First-principles data

| Compound | System | Theory | Remark | Result |
|---|---|---|---|---|
| GaAs (F-43m) with C on 3.7% of the Ga sites (8.1×10²⁰ cm⁻³) | periodic array of neutral dopants, at the undoped r2SCAN lattice, no spin-orbit coupling | LAK on r²SCAN geometries | not checked against measurements | calculated average in-gap impurity band energy relative to the VBM 1.04 eV; calculated lower edge of the in-gap impurity band relative to the VBM 0.17 eV; calculated high-energy edge of the impurity band in the forbidden gap, measured from the top of the valence band 1.43 eV; electron occupancy of the impurity band in the bandgap 50 %; in-gap IB weight on C 20 %; total projected weight of the in-gap impurity states on C's neighbors 34 % |
| isolated Mo⁰–Ba⁰ atom pair | lowest electronic state found, head-on collision, by centre-of-mass energy | scalar-relativistic r²SCAN | not checked against measurements | classical turning point at 1 eV 2.106 Å; classical turning point at 3 eV 1.942 Å; classical turning point at 10 eV 1.738 Å; classical turning point at 30 eV 1.513 Å; classical turning point at 100 eV 1.236 Å; classical turning point at 300 eV 0.975 Å |
| fluorinated β-Ga2O3(010), θ(F) = 11.6 nm⁻² | ligand transfer F* + NbCl5 → Cl* + NbFCl4, which hands Cl to a top Ga atom (originally bonded to 3 F and 2 O), 1.37 nm² cell | rev-vdW-DF2//r²SCAN+rVV10 | r2SCAN+rVV10 missed its lab check on barriers; a higher saddle may lie on the way; a lower path may exist; the surface is metastable, as it has a lower form | intrinsic barrier from the adsorbed state 0.50 eV; relative energy of the transition state, with the separated reactants as zero -1.11 eV; reverse activation energy from the adsorbed products 0.06 eV |
| GaN(0001) with OH and H2O coadsorbed in a 3:1 ratio and occupying all top-layer Ga sites | band of the torsion of OH2 bonded to Ga (mixed with the torsion of OH bonded to Ga; the 3rd highest in wavenumber of 3 such; one mode per cell), 1.0 nm² cell | rev-vdW-DF2 | the slab has an unscreened polarization field | harmonic normal-mode frequency 738 cm-1 |
| uncovered Mo(110) vs. NH2/NH-terminated amorphous Si3N4 (4.3 and 4.3 per nm² respectively) | initial uptake of Mo(CO)6 after the inhibitor benzotriazole (100 Pa; a full layer wherever it stays), precursor at 10 Pa | transition-state theory on optB88-vdW//r²SCAN+rVV10 (no better than guessing on published processes) | r2SCAN+rVV10 missed its lab check on sticking probabilities; first steps on ideal surfaces, not a film's selectivity; one patch of a glass that a learned potential made; the slab has a lower form; this approach missed its lab check on selectivity; uptake on Mo(110) is rough | log10 of the Mo(110)/Si3N4 uptake rate ratio at 150 °C 16.1 |
| pyridine adsorbed on fluorinated monoclinic ZrO2(-111), with 18.0 F per nm² | coverage 0.75 per nm², intact | rev-vdW-DF2//r²SCAN+rVV10 | not checked against measurements; the surface is metastable, as it has a lower form; a bond of the surface opens | adsorption energy (negative if bound) -1.20 eV |
| I-loss channel forming Co(CO)3⁻ in DEA to gaseous CoI(CO)3 | - | PBE0-D3(BJ)//ωB97X-D3(BJ) | not checked against measurements; the double hybrid and the other functionals disagree; a ground state's spin is unsure | thermodynamic threshold (T = 0 K) 0.90 eV |
| rock-salt MgO | F in an interstitial position (F(i)), in the lowest form on its migration path | DFT-PBEsol | not checked against measurements | charge-state -1 relaxation volume, Fermi level pinned to the valence band edge 19.3 Å^3; relaxation volume ΔV_rel of the -1 charge state, Fermi energy at the conduction band edge 9.5 Å^3 |
| amorphous oxide of gallium and zinc, metal atomic ratio 5:1 | - | HISS | a learned potential made the glass; larger cells give narrower gaps | calculated E_g with tail states 4.39 eV |
| gas-phase oxidative addition CoCp(CO) + CH3OH → CoH(CH3O)Cp(CO) | - | PW6B95-D3(BJ)//ωB97X-D3(BJ) | the same calculation in ωB97M-V missed its lab check on activation energies | ΔH‡(298 K) relative to separated reactants on the triplet surface 136.3 kJ mol⁻¹ |
| InGaZnO4:Ti (R3m, 25% substitution on the In site, [Ti] = 3.1×10²¹ cm⁻³) | crystal with Ga and Zn in separate layers, periodic array of neutral dopants, at the undoped r2SCAN lattice, no spin-orbit coupling | HSE06 on r²SCAN geometries | this method missed its lab check; other states lie between the host-like edges | calculated dopant-induced band-gap change ΔE_g between host-derived band edges 0.289 eV |
| the gas-phase reaction Ti(MeCp)Et3 → Ti(MeCp)Et2 + Et | - | a collision-limit estimate on r²SCAN-D4//PBE0-D3(BJ) | not checked against measurements | upper-limit estimate of log10(k_∞ / s⁻¹) at T = 200 °C -3.6; upper-limit estimate of log10(k_∞ / s⁻¹) at T = 300 °C 0.4; upper-limit estimate of log10(k_∞ / s⁻¹) at T = 400 °C 3.2 |
| (111)-oriented silicon in which every top surface atom carries one F atom | etch step (*Si)2SiF2 + H2O(g) → (*Si)SiF2(OH) + *SiH (H2O breaking the Si-Si back bond; once the site has reacted with 1 F2), 1.15 nm² cell | RPBE//r²SCAN+rVV10 | r2SCAN+rVV10 missed its lab check on barriers; a higher saddle may lie on the way; an adsorbed atom starts beneath the surface; the saddle covers only a later part of the step | ΔE‡ relative to the adsorbed reactants 0.94 eV; transition-state energy minus the sum of the isolated reactant energies 1.02 eV; overall forward barrier (maximum energy rise between any two states in reaction order) 1.02 eV |
| pristine (101) face of TiO2 in the anatase structure | ordered monolayer of the sulfonic acid C18H38O3S (R-SO3H → RSO3* + H*, R = octadecyl, H* on a surface anion) | r²SCAN+rVV10 on rev-vdW-DF2 geometries | not checked against measurements; a small difference, which magnifies errors | incremental reaction energy per added molecule (2.58 → 3.45 nm⁻², negative if exothermic) -2.8 eV; incremental reaction energy per added molecule (3.45 → 5.17 nm⁻², negative if exothermic) -2.6 eV |
| an isolated pair of neutral Ga and In atoms | lowest electronic state found, relative to the separate atoms | scalar-relativistic PBE0 | not checked against measurements | V(r = 1.3 Å) 43.35 eV; V(r = 1.4 Å) 27.95 eV; V(r = 1.5 Å) 18.05 eV; V(r = 1.6 Å) 11.56 eV; V(r = 1.8 Å) 4.319 eV; V(r = 2 Å) 1.009 eV |
| amorphous In-Ga-Zn oxide (In:Ga:Zn = 1:3:2) | O atom (bonded to 3 Zn; to 1 Ga and 3 Zn without the defect; 3.46 Å from the defect) at an O vacancy (charge +2; the missing O was bonded to 1 In, 1 Ga and 1 Zn; nearest metals Zn at 2.4 Å, In at 2.9 Å, Ga at 3.2 Å, Ga at 3.3 Å and Ga at 3.4 Å) | HSE06 on r²SCAN geometries | such values missed their lab check; a learned potential made the glass; the sign means little, as η is near 1 | ¹⁷O quadrupolar coupling constant C_Q 2.93 MHz |
| non-crystalline In-Zn oxide of metal composition In:Zn = 5:1 | In atom (bonded to 6 O; 2.97 Å from the defect) at an O vacancy holding one H (charge +1; as H on metal; the missing O was bonded to 3 In; nearest metals In at 2.1 Å, In at 2.3 Å, In at 2.5 Å, In at 3.1 Å and In at 3.2 Å) | LAK on r²SCAN geometries | such values missed their lab check, which had only other elements; a learned potential made the glass | nuclear quadrupole interaction constant C_Q(¹¹⁵In) 199 MHz |
| Si0.75Ge0.25(001)-(2×1) with H background coverage around the reaction site, fully strained to Si (−1.0%) | reaction SiH2Cl2(g) → SiH2Cl* + Cl* (dissociative adsorption) at the two atoms of one dimer (bare Ge and bare Ge), 2.36 nm² cell | transition-state theory on RPBE//r²SCAN+rVV10 | r2SCAN+rVV10 missed its lab check on barriers; one random arrangement of the alloy | lg(r/s⁻¹) per free surface site, gas → TS, 1 Torr, 400 °C -3.6; lg(r/s⁻¹) per free surface site, gas → TS, 1 Torr, 600 °C -2.4; lg(r/s⁻¹) per free surface site, gas → TS, 1 Torr, 800 °C -1.6; lg(r/s⁻¹) per free surface site, gas → TS, 1 Torr, 1000 °C -1.1 |
| clean β2(2×4) reconstruction of GaAs(001) | reaction 2 P (top layer) → P2(g) + a dimer vacancy (desorption of a group V dimer) at the two atoms of one dimer (bare P and bare P), the dimer is a top one, 2.55 nm² cell | RPBE//r²SCAN+rVV10 | not checked against measurements; a lower path may exist; no saddle was found | activation energy 2.18 eV |
| Ge(001)–GeO2 interface model 2 | Ge dangling bond (backed by two O and one Ge) (charge +1; 0.2 Å into the amorphous GeO2 from the interface; nearest its centre are Ge at 0.0 Å, O at 1.7 Å and O at 1.8 Å) in a stack | PBEsol on HSE06 geometries | atoms' shifts narrowly missed their lab check; one small model of the interface | initial-state Ge 2p BE with the defect minus that without it, for one atom 3.2 Å from the defect center 0.40 eV; defect-induced O 1s core-level binding energy shift (initial-state approximation, single atom at 3.5 Å from the defect centre, lower-valued of 2 groups there) 0.23 eV; defect-induced O 1s XPS binding energy shift in the initial-state approximation for the one atom of the higher-valued of 2 types located 3.5 Å from the center of the defect 0.39 eV; initial-state O 1s BE with the defect minus that without it, for one atom 3.6 Å from the defect center 0.24 eV; defect-induced Ge 2p core-level binding energy shift (initial-state approximation, single atom at 3.6 Å from the defect centre, lower-valued of 2 groups there) 0.28 eV; defect-induced Ge 2p XPS binding energy shift in the initial-state approximation for the one atom of the higher-valued of 2 types located 3.6 Å from the center of the defect 0.65 eV |
| gaseous TaBr | name: tantalum monobromide | ωB97M-V//ωB97X-D3(BJ) | a ground state's spin is unsure | spin multiplicity of the lowest electronic state 3 |
| clean Cu(111) surface | C atom (bonded to 2 H, and to 3 Cu of the surface) of intact adsorbed CH2, coverage 1.14 per nm² | r²SCAN on r²SCAN+rVV10 geometries | - | Bader effective charge of carbon in the ground state -0.54 e; Bader charge on core-ionised C, counting the hole's positive charge -1.24 e; adsorbate Bader electron gain in the core-hole state (overstates charge transfer) 0.97 |
| SiH3Cl_ads → SiH3_ads + Cl_ads on silicon-terminated CoSi2(111) | - | harmonic transition-state theory on optB88-vdW//rev-vdW-DF2 | the same calculation in rev-vdW-DF2 missed its lab check on barriers | log10(k_1/s⁻¹), forward step, T = 200 °C 3.3; log10(k_1/s⁻¹), forward step, T = 300 °C 4.8; log10(k_1/s⁻¹), forward step, T = 400 °C 5.8; log10 of the reverse reaction rate per site in s⁻¹ at unit coverages and 300 °C 0.5; base-10 logarithm of the reactive sticking coefficient at 300 °C -7.3 |
| clean Ru(0001) surface | O atom (bonded to C, and to 2 Ru of the surface) of intact adsorbed MeCHO, coverage 0.99 per nm² | r²SCAN on r²SCAN+rVV10 geometries | at best metastable, as a reacted form is lower | Bader effective charge of oxygen in the ground state -1.05 e; Bader charge on core-ionised O, counting the hole's positive charge -0.72 e; adsorbate Bader electron gain in the core-hole state (overstates charge transfer) 0.76 |